formula	symmetry	method	remark	result	expt.
calomel (HgCl)	-	PBE0	-	frequency of the highest optical mode at Γ with LO–TO splitting 301 cm^-1	-
CaWO4	I41/a	revPBE	-	frequency of the highest optical mode at Γ with LO–TO splitting 886 cm^-1	-
γ-CuCl	-	r2SCANh	-	frequency of the highest optical mode at Γ with LO–TO splitting 200 cm^-1; wavenumber of the LO mode at the zone centre 200 cm^-1	zone-centre LO phonon = 25.9 meV (zincblende, 4 K)
NaI	Fm-3m	PBE+D3	-	frequency of the highest optical mode at Γ with LO–TO splitting 179 cm^-1; wavenumber of the LO mode at the zone centre 179 cm^-1	zone-centre LO phonon = 181 cm⁻¹ (infrared reflectivity oscillator fit)
tetragonal NdVO4	-	RPBE	-	frequency of the highest optical mode at Γ with LO–TO splitting 897 cm^-1	-
xenotime YPO4	I41/amd	r2SCAN, harmonic	-	frequency of the highest optical mode at Γ with LO–TO splitting 1184 cm^-1	-
Be	P63/mmc	r2SCAN0	the same as without the splitting, since it has no polar mode	frequency of the highest optical mode at Γ with LO–TO splitting 727 cm^-1	-
K4Nb6O17	Pna21	revPBE	-	frequency of the highest optical mode at Γ with LO–TO splitting 886 cm^-1	-
zircon-type TmPO4	-	DFT (PBE)	-	frequency of the highest optical mode at Γ with LO–TO splitting 1144 cm^-1	-